Calculations on triclinic Sr4Au4In3Ag (space group P1) with LDA (remark: doubtful: it includes the strain energy of another functional's geometry) yield an energy of mixing from SrAuAg and SrAuIn in the C2/m structure of 8.430 meV/atom.